Calculated properties

r2SCAN+U+rVV10 gives TlCrH2Cl8 in P-1 a band centre from the valence band top (filled shells, H 1s) of -5.19 eV, an electrons per atom (filled shells, Cl 3p) of 5.3 and a band centre from the valence band top (filled shells, Cl 3p) of -1.60 eV.
r2SCAN+rVV10 predicts that AlMg2NaTe4 in Pmn21 has a mean Bader charge (Na) of 0.83 e, a mean Bader charge (Mg) of 1.61 e, a mean Bader charge (Al) of 2.04 e and a mean Bader charge (Te) of -1.52 e.
r2SCAN+rVV10 predicts that Cs2EuI4 in I4/mmm has a magnetisation of 0.22 T.
r2SCAN+rVV10 gives Na3Pr2TbTe6 in C2/m an energy of formation of -1.57 eV/atom.
r²SCAN gives Al3Ga4InSr2 in P-4m2 a plasma frequency of 4.28 eV, a rms Fermi velocity of 8.47 ×10⁵ m/s, a resistivity times mean free path of 24.4 ×10⁻¹⁶ Ω m², a lowest plasma frequency of 2.36 eV, a highest plasma frequency of 4.97 eV and a resistivity times mean free path along best axis of 18.5 ×10⁻¹⁶ Ω m².
r²SCAN predicts that Au2Ba2Sn3 in Cmcm has an electrons per atom (filled shells, Ba 5p) of 6.0, a band centre from the Fermi level (filled shells, Ba 5p) of -13.60 eV, an electrons per atom (filled shells, Au 5d) of 9.7, a band centre from the Fermi level (filled shells, Au 5d) of -4.16 eV, an electrons per atom (filled shells, Sn 5s) of 1.6 and a band centre from the Fermi level (filled shells, Sn 5s) of -7.10 eV.
r²SCAN gives Sc4Cr2Ga3C3 in C2/c an energy of formation of -0.52 eV/atom.
r²SCAN predicts that Zr5Pt in Cmmm has a colour CIELAB (L*) of 80, a colour CIELAB (a*) of 3, a colour CIELAB (b*) of 2 and a colour CIELAB (C*) of 3.
r²SCAN predicts that barium zinc fluoride (BaZnF4) in Cmc21 has a bulk modulus of 62 GPa.
r2SCAN+rVV10 gives C14H14F3NO3 in P-1 an electron density of states mass of 6.8 m_e, an effective density of conduction states at 300 K of 4.4e+20 per cm³, a distance to the next conduction band of 0.15 eV, a hole mass of 11 m_e, a hole density of states mass of 9.6 m_e and an effective density of valence states at 300 K of 7.5e+20 per cm³.
r²SCAN predicts that Ag3Hf3S8 in R-3m has an absorption of a small sphere in water (400 to 700 nm) of 7.3 μm²/μm³ and an absorption of a small sphere in water (700 to 1350 nm) of 3.2 μm²/μm³.
r²SCAN predicts that IrNi2Zn8 in C2/m has a unscreened plasma energy of free electrons of 5.05 eV, a least unscreened plasma energy over polarisations of 4.55 eV, a lowest plasmon of 14.56 eV, a plasmonic quality −ε1/ε2 at 633 nm of 0.15, a sunlight absorbed by an opaque piece of 38 % and a daylight through a 10 nm film of 27 %.
r²SCAN gives CoCr4Te8 in P-3m1 a states at the Fermi level per eV per atom of its element (Co 3d) of 0.18, a states at the Fermi level per eV per atom of its element (Cr 3d) of 0.27, a states at the Fermi level per eV per atom of its element (Te 5s) of 0.015 and a states at the Fermi level per eV per atom of its element (Te 5p) of 0.34.
r²SCAN gives CIr2Sr3 in C2/c a volume of 24.5 Å³/atom.
r²SCAN gives Mg6S5Se in C2/m an elastic constant (C11) of 152 GPa, an elastic constant (C12) of 40.6 GPa, an elastic constant (C13) of 38.4 GPa, an elastic constant (C22) of 152 GPa, an elastic constant (C23) of 38.4 GPa and an elastic constant (C33) of 155 GPa.
r2SCAN shifted to the HSE06 gap gives GdGe3H2K3O10 in Pnma a refractive index at 589 nm (along a) of 1.67, a refractive index at 589 nm (along b) of 1.63 and a refractive index at 589 nm (along c) of 1.66.